DFT results

| Formula | Space group | System | Method | Average volume per atom [Å3/atom] |
|---|---|---|---|---|
| trigonal Ca₃Se₂Te | P-3m1, No. 164 | at 3 gigapascals | r²SCAN | 26.7 |